Computed values

Compound, System, Theory, Remark, "Segregation energy E_seg, referenced to the lowest-energy site in bulk Cu (negative means segregation is favorable) [eV]"
interstitial carbon at the asymmetric 35.4° Σ27 grain boundary (1 -4 1)/(-11 -4 5) in face-centred cubic copper, "site ranked 10 of 65 from the most stable by a learned potential, 1.23 solute atoms per nm²", r2SCAN, not checked against measurements, -0.79